Calculated properties

Crystal; Case; Theory; Remark; Result
porous organosilica glass (SiCOH) with Me/Si = 2/3 (simulation cell: Si27C18O45H54); reaction Si-O + H2S → Si-SH + H-O of one molecule with one Si-O bond, single typical site: bond length 1.63 Å, Si under attack with 3 O and 1 C neighbors, departing O with 2 Si neighbors and a bond angle of 143°; r²SCAN+rVV10; "barely checked against measurements; the glass is a bond-switching model; probably about 0.2 eV too low, to judge by coupled cluster on molecules"; "transition-state energy (relative to the free gas and the empty glass) 1.98 eV; activation barrier (from the molecule's lowest state beside the bond) 2.33 eV"
hydroxylated α-Al2O3(0001), with 15.3 bridging OH per nm²; reaction O-H* + TiCp(NMe2)3 → O-Ti(C5H5)(NMe2)2* + HNMe2 (first ligand exchange), 1.37 nm² cell; r²SCAN+rVV10; "this method missed its lab check on barriers; a lower path may exist; includes a rearrangement after desorption"; overall barrier (largest rise from any state to a later one, desorption included) 1.53 eV